Crystal & Symmetry & Theory & Magnetization M [μ_B/atom] & measured \\
\hline
Sr₃Mo₂Se₇ & I4/mmm & HSE06 & 0.32 & - \\
VPd5 & Cmmm & r2SCAN & 0.23 & - \\
cubic Laves phase YCo2 & Fd-3m & LDA & 0.00 & YCo2 (amorphous): saturation moment per atom = 1.07 μB (approximate, moment per Co atom) \\
DyRuNi & Imma & BEEF-vdW & 1.59 & - \\